* In-Ga-Zn oxide (amorphous, 2:2:1 metal atomic ratio), O atom (bonded to 1 In and 2 Ga at 1.88 to 2.18 Å), no defects, quench #2: r²SCAN with semicore states (remark: such values missed their lab check; a learned potential made the glass) C_Q(¹⁷O) -4.34 MHz
* amorphous In-Ga-O with In:Ga = 1:1, O atom (bonded to 1 In and 2 Ga; to 2 In and 2 Ga without the defect; 3.54 Å from the defect) at an O vacancy holding two H (charge 0; as two H on metals; the missing O was bonded to 1 In and 2 Ga; nearest metals Ga at 1.8 Å, In at 2.1 Å, Ga at 2.9 Å, Ga at 3.0 Å and Ga at 3.3 Å): LAK on r²SCAN geometries (remark: such values missed their lab check; a learned potential made the glass; includes a lasting rearrangement of the glass) C_Q(¹⁷O) 4.30 MHz
* a-InGaZnO4, O atom (bonded to 1 Ga and 3 Zn; 3.77 Å from the defect) at interstitial H (charge -1; as a hydroxyl; nearest metals In at 2.6 Å, Zn at 2.6 Å, Ga at 2.7 Å, Ga at 2.8 Å and In at 3.0 Å): r2SCAN meta-GGA (remark: such values missed their lab check; a learned potential made the glass; metals trap two of the electrons, and in HSE06 such forms are almost never as stable as charge +1; includes a lasting rearrangement of the glass) C_Q(¹⁷O) -3.90 MHz, asymmetry parameter η of the electric field gradient tensor 0.62
* amorphous In-Zn oxide (In:Zn = 1:3), O atom (bonded to 1 In and 3 Zn; 2.91 Å from the defect) at an O vacancy holding two H (charge +2; as one H on metal and a hydroxyl; the missing O was bonded to 1 In and 3 Zn; nearest metals Zn at 1.9 Å, Zn at 1.9 Å, In at 2.4 Å, Zn at 2.5 Å and Zn at 3.0 Å): r2SCAN meta-GGA (remark: such values missed their lab check; a learned potential made the glass) C_Q(¹⁷O) -1.33 MHz, asymmetry parameter η of the electric field gradient tensor 0.74
* amorphous In-Zn-O with In:Zn = 1:2, O atom (neighbours Zn at 2.00 Å (which has 4 O), In at 2.08 Å (5 O), In at 2.10 Å (6 O), Zn at 2.39 Å (5 O); 2.55 Å from the defect) at an O vacancy holding two H (charge 0; as two H on metals; the missing O was bonded to 2 In and 2 Zn; nearest metals Zn at 1.9 Å, In at 2.1 Å, In at 2.2 Å, Zn at 3.0 Å and Zn at 3.3 Å): HSE06 on r²SCAN geometries (remark: such values missed their lab check; a learned potential made the glass; the sign means little, as η is near 1) C_Q(¹⁷O) -4.74 MHz, asymmetry parameter η of the electric field gradient tensor 0.91
* In-Ga-Zn oxide (amorphous, 2:1:3 metal atomic ratio), O atom (bonded to 2 In and 1 Ga; 3.91 Å from the defect) at interstitial H (charge -1; as H on metal; nearest metals Zn at 1.7 Å, In at 2.0 Å, Zn at 3.0 Å, In at 3.0 Å and Zn at 3.5 Å): r2SCAN meta-GGA (remark: such values missed their lab check; a learned potential made the glass; usually not the lowest form at this charge) C_Q(¹⁷O) 4.85 MHz, asymmetry parameter η of the electric field gradient tensor 0.47
* In-Ga-Zn oxide (amorphous, 1:3:2 metal atomic ratio), O atom (bonded to 1 In and 2 Ga; 3.38 Å from the defect) at interstitial H (charge +1; as a hydroxyl; nearest metals Zn at 2.4 Å, In at 2.5 Å, In at 2.8 Å, Ga at 2.9 Å and Zn at 2.9 Å): HSE06 on r²SCAN geometries (remark: such values missed their lab check; a learned potential made the glass) C_Q(¹⁷O) -2.98 MHz
* In-Ga-Zn oxide (amorphous, 5:1:6 metal atomic ratio), O atom (bonded to 1 Ga and 2 Zn; to 1 Ga and 3 Zn without the defect; 1.59 Å from the defect) at interstitial H (charge +1; as a hydroxyl; nearest metals Zn at 2.5 Å, In at 2.5 Å, Ga at 2.6 Å, Zn at 2.7 Å and Zn at 3.0 Å): LAK on r²SCAN geometries (remark: such values missed their lab check; a learned potential made the glass; includes a lasting rearrangement of the glass) C_Q(¹⁷O) 2.39 MHz
* amorphous In-Ga-O with In:Ga = 3:1, O atom (bonded to 4 In; 3.21 Å from the defect) at interstitial H (charge +1; as a hydroxyl; nearest metals In at 2.6 Å, In at 2.7 Å, In at 2.8 Å, Ga at 2.9 Å and In at 3.5 Å): HSE06 on r²SCAN geometries (remark: such values missed their lab check; a learned potential made the glass) C_Q(¹⁷O) -3.24 MHz
* In-Ga-Zn oxide (amorphous, 2:1:1 metal atomic ratio), O atom (neighbours Ga at 1.87 Å (which has 4 O), Ga at 1.99 Å (4 O), Zn at 2.06 Å (4 O), Zn at 2.12 Å (4 O); 2.55 Å from the defect) at an O vacancy holding one H (charge +1; as H on metal; the missing O was bonded to 2 In, 1 Ga and 1 Zn; nearest metals In at 2.1 Å, Zn at 2.2 Å, In at 2.2 Å, Ga at 2.5 Å and Zn at 3.0 Å): r2SCAN meta-GGA (remark: such values missed their lab check; a learned potential made the glass) C_Q(¹⁷O) -2.97 MHz, asymmetry parameter η of the electric field gradient tensor 0.60
* In-Ga-Zn oxide (amorphous, 1:1:2 metal atomic ratio), O atom (bonded to 2 In and 2 Zn; 3.93 Å from the defect) at interstitial H (charge +1; as a hydroxyl; nearest metals Ga at 2.4 Å, Zn at 2.5 Å, Ga at 3.2 Å, In at 3.3 Å and In at 3.6 Å): r2SCAN meta-GGA (remark: such values missed their lab check; a learned potential made the glass) C_Q(¹⁷O) 3.24 MHz, asymmetry parameter η of the electric field gradient tensor 0.73
* amorphous In-Zn-O with In:Zn = 2:1, O atom (bonded to 3 In and 1 Zn; 3.33 Å from the defect) at an O vacancy holding one H (charge -1; as H on metal; the missing O was bonded to 3 In and 1 Zn; nearest metals Zn at 1.8 Å, In at 1.8 Å, In at 2.2 Å, Zn at 2.9 Å and In at 3.2 Å): HSE06 on r²SCAN geometries (remark: such values missed their lab check; a learned potential made the glass; it may ionize in a larger cell; metals trap two of the electrons, and in HSE06 such forms are almost never as stable as charge +1) C_Q(¹⁷O) 2.61 MHz
* amorphous In-Ga-Zn oxide (In:Ga:Zn = 1:3:6), O atom (bonded to 1 Ga and 3 Zn; 3.77 Å from the defect) at an O vacancy holding two H (charge +2; as one H on metal and a hydroxyl; the missing O was bonded to 1 Ga and 3 Zn; nearest metals Ga at 1.7 Å, Zn at 2.0 Å, Zn at 2.1 Å, Zn at 2.4 Å and Ga at 3.3 Å): LAK on r²SCAN geometries (remark: such values missed their lab check; a learned potential made the glass; includes a lasting rearrangement of the glass) C_Q(¹⁷O) 4.02 MHz
* In-Ga-Zn oxide (amorphous, 1:1:4 metal atomic ratio), O atom (bonded to 2 In and 2 Zn; 3.32 Å from the defect) at interstitial H (charge -1; as H on metal; nearest metals Zn at 1.7 Å, Zn at 1.8 Å, Zn at 2.2 Å, Zn at 2.7 Å and Zn at 2.9 Å): r2SCAN meta-GGA (remark: such values missed their lab check; a learned potential made the glass; usually not the lowest form at this charge) C_Q(¹⁷O) 1.81 MHz, asymmetry parameter η of the electric field gradient tensor 0.21
* a-In2O3, O atom (bonded to 4 In at 2.10 to 2.31 Å), no defects, quench #3: r2SCAN meta-GGA (remark: such values missed their lab check; a learned potential made the glass) C_Q(¹⁷O) 1.52 MHz, asymmetry parameter η of the electric field gradient tensor 0.58
* In-Ga-Zn oxide (amorphous, 5:1:3 metal atomic ratio), O atom (bonded to 3 In and 1 Zn; 2.77 Å from the defect) (the 2nd highest in coupling of 3 such) at interstitial H (charge -1; as H on metal; nearest metals In at 2.0 Å, In at 2.0 Å, Zn at 2.4 Å, Zn at 2.8 Å and In at 3.6 Å): r2SCAN meta-GGA (remark: such values missed their lab check; a learned potential made the glass; usually not the lowest form at this charge) C_Q(¹⁷O) 2.49 MHz, asymmetry parameter η of the electric field gradient tensor 0.72